Computed values

DFT-PBEsol predicts that Al on N's site in a stack of amorphous Ta2O5 between TiN(001) electrodes with 5.2 more O per nm² (1.5 Å from the electrode's outer plane at interface 1, at a site bonded to 5 Ti, 8.6×10¹³ per cm²) (remark: one site in one model; the defect moves or rebonds away from this site; includes a wider rearrangement of the stack; not checked against measurements) has a formation energy at the electrode's Fermi level (against fcc Al and N2 molecules) of 0.88 eV.
DFT-r2SCAN gives a Ti vacancy in a stack of amorphous ZrO2 between TiN(001) electrodes with 5.2 more O per nm² (at interface 1 in the electrode's terminating plane, bound to 5 N + 1 O, defect density 8.6×10¹³ per cm²) (remark: one site in one model; includes another atom's leaving its site; includes a wider rearrangement of the stack; not checked against measurements) a formation energy at the electrode's Fermi level against hcp Ti of 4.59 eV.